First-principles data

| crystal | space group | system | method | remark | result |
|---|---|---|---|---|---|
| cubic Fe | Fm$\bar{3}$m, #225 | (001) slab, 18.7 Å film | DFT-PBEsol | doubtful | average nearest-neighbor distance ⟨d$_{NN}$⟩ 2.365 Å; film thickness measured between the outermost atomic centers 16.87 Å; min. internuclear distance 2.326 Å |
| YCu2Ge2 | I4/mmm | (100) surface, 8.0 Å film | DFT-PBEsol | - | average nearest-neighbor distance ⟨d$_{NN}$⟩ 2.507 Å; film thickness measured between the outermost atomic centers 6.508 Å; min. internuclear distance 2.365 Å |
| monoclinic InN$_5$Sc$_4$ | C2/m, #12 | (100) slab, 9.2 Å film | DFT-PBEsol | - | average nearest-neighbor distance ⟨d$_{NN}$⟩ 2.070 Å; film thickness measured between the outermost atomic centers 7.897 Å; min. internuclear distance 1.995 Å |
| FeB-type SiTi | - | (001) slab, 19.9 Å film | DFT-PBEsol | - | average nearest-neighbor distance ⟨d$_{NN}$⟩ 2.457 Å; film thickness measured between the outermost atomic centers 19.03 Å; min. internuclear distance 2.368 Å |
| tetragonal CoNbNiSi$_2$ | I$\bar{4}$m2, #119 | (100) slab, 3.6 Å film | DFT-PBEsol | - | average nearest-neighbor distance ⟨d$_{NN}$⟩ 2.279 Å; film thickness measured between the outermost atomic centers 2.455 Å; min. internuclear distance 2.199 Å |
| hexagonal Na3Bi | P63/mmc | (10-10) surface, 14.0 Å film | DFT-PBEsol | - | average nearest-neighbor distance ⟨d$_{NN}$⟩ 3.038 Å; film thickness measured between the outermost atomic centers 12.25 Å; min. internuclear distance 2.912 Å |
| rhombohedral AsPSiZn | R3m, #160 | (11$\bar{2}$0) slab, 7.7 Å film | DFT (LDA) | - | average nearest-neighbor distance ⟨d$_{NN}$⟩ 2.239 Å; film thickness measured between the outermost atomic centers 6.529 Å; min. internuclear distance 2.128 Å |
| orthorhombic O$_4$SiSn | C222$_1$, #20 | (110) slab, 15.3 Å film | DFT (r2SCAN) | - | average nearest-neighbor distance ⟨d$_{NN}$⟩ 1.681 Å; film thickness measured between the outermost atomic centers 13.21 Å; min. internuclear distance 1.592 Å |
| NbS$_8$Sb$_2$Ta | - | two-dimensional (2D) nanosheet | DFT-PBE | - | average nearest-neighbor distance ⟨d$_{NN}$⟩ 2.500 Å; thickness t measured between outermost atomic centres 2.898 Å; a-axis length 7.259 Å; length of lattice vector b 13.12 Å; average distance from Nb to its 6 nearest neighbors 2.495 Å; average distance from Ta to its 6 nearest neighbors 2.482 Å |
| zinc-blende CTi | - | (110) slab, 5.0 Å film | DFT-PBEsol | - | average nearest-neighbor distance ⟨d$_{NN}$⟩ 1.971 Å; film thickness measured between the outermost atomic centers 3.182 Å; min. internuclear distance 1.964 Å |
| 4H(b)-Se$_2$Ta | - | two-dimensional (2D) nanosheet, 4 layers | PBE+D3(BJ) | - | average nearest-neighbor distance ⟨d$_{NN}$⟩ 2.594 Å; thickness t measured between outermost atomic centres 21.77 Å; average layer-to-layer distance 6.135 Å |
| D022 Al$_3$V | - | (100) slab, 5.7 Å film | DFT-PBE | - | average nearest-neighbor distance ⟨d$_{NN}$⟩ 2.665 Å; film thickness measured between the outermost atomic centers 3.911 Å; min. internuclear distance 2.591 Å |
| θ-TaN | P-6m2 | (11-20) surface, 7.3 Å film | DFT (r2SCAN) | - | average nearest-neighbor distance ⟨d$_{NN}$⟩ 2.144 Å; film thickness measured between the outermost atomic centers 5.704 Å; min. internuclear distance 2.055 Å |
| zircon (O$_4$SiZr) | - | (110) slab, 7.1 Å film | DFT-PBE | - | average nearest-neighbor distance ⟨d$_{NN}$⟩ 1.734 Å; film thickness measured between the outermost atomic centers 6.604 Å; min. internuclear distance 1.639 Å |
| thortveitite-type O$_7$V$_2$Zn$_2$ | - | (110) slab, 15.1 Å film | DFT-PBEsol | - | average nearest-neighbor distance ⟨d$_{NN}$⟩ 1.769 Å; film thickness measured between the outermost atomic centers 14.36 Å; min. internuclear distance 1.697 Å |
| rhombohedral Ga$_2$GeTe$_4$ | R3m, #160 | two-dimensional (2D) nanosheet, 2 layers | rev-vdW-DF2 | - | average nearest-neighbor distance ⟨d$_{NN}$⟩ 2.795 Å; thickness t measured between outermost atomic centres 23.52 Å; average layer-to-layer distance 13.27 Å |
| orthorhombic NaO$_3$Ta | Pnma, #62 | (001) slab, 8.3 Å film | DFT-PBE | - | average nearest-neighbor distance ⟨d$_{NN}$⟩ 2.015 Å; film thickness measured between the outermost atomic centers 7.566 Å; min. internuclear distance 1.816 Å |
| B2 CoFe | Pm-3m | (110) surface, 15.8 Å film | DFT-PBEsol | - | average nearest-neighbor distance ⟨d$_{NN}$⟩ 2.411 Å; film thickness measured between the outermost atomic centers 13.99 Å; min. internuclear distance 2.339 Å |
| trigonal Bi$_2$CaMg$_2$ | P$\bar{3}$m1, #164 | (11$\bar{2}$0) slab, 4.8 Å film | DFT-PBE | - | average nearest-neighbor distance ⟨d$_{NN}$⟩ 2.968 Å; film thickness measured between the outermost atomic centers 2.917 Å; min. internuclear distance 2.907 Å |
| rhombohedral MgZr | R$\bar{3}$m, #166 | (11$\bar{2}$0) slab, 9.1 Å film | DFT (r2SCAN) | - | average nearest-neighbor distance ⟨d$_{NN}$⟩ 2.958 Å; film thickness measured between the outermost atomic centers 7.638 Å; min. internuclear distance 2.852 Å |
| ZrTiO4 | P21 | (001) surface, 15.4 Å film | DFT (r2SCAN) | - | average nearest-neighbor distance ⟨d$_{NN}$⟩ 1.977 Å; film thickness measured between the outermost atomic centers 14.49 Å; min. internuclear distance 1.876 Å |
| rhombohedral InTe | R3m, #160 | two-dimensional (2D) nanosheet, 3 layers | PBE+D3(BJ) | - | average nearest-neighbor distance ⟨d$_{NN}$⟩ 2.825 Å; thickness t measured between outermost atomic centres 22.97 Å; average layer-to-layer distance 8.689 Å |
| orthorhombic C$_4$CoSc$_3$ | Immm, #71 | (100) slab, 3.4 Å film | DFT (r2SCAN) | - | average nearest-neighbor distance ⟨d$_{NN}$⟩ 1.773 Å; film thickness measured between the outermost atomic centers 3.517 Å; min. internuclear distance 1.381 Å |
| trigonal As$_3$GaIn$_2$ | P3m1, #156 | (11$\bar{2}$0) slab, 10.7 Å film | DFT-PBE | - | average nearest-neighbor distance ⟨d$_{NN}$⟩ 2.570 Å; film thickness measured between the outermost atomic centers 9.271 Å; min. internuclear distance 2.465 Å |